Computed values

Q: What does DFT-r2SCAN give for H at the coincidence interface of Ir(111) with N-terminated WC-type TaN(0001) (substituting on the most open Ir site, one solute atom per 1.02 nm², matched at 16:13 surface cells, rotated by 13.9°, TaN strained by 2.7% and 2.7%) (remark: not checked against measurements; an idealized interface, with no sites tried inside the TaN; the solute relaxes over 1 Å off that site)?
A: The energy change on moving the solute from an interstitial site in bulk Ir to the segregation site is -1.48 eV.